Computed values

Crystal  Symmetry  Functional  Rigidity modulus [GPa]  Young's modulus [GPa]
CuGa2AsS2  I-4m2  r²SCAN  41  105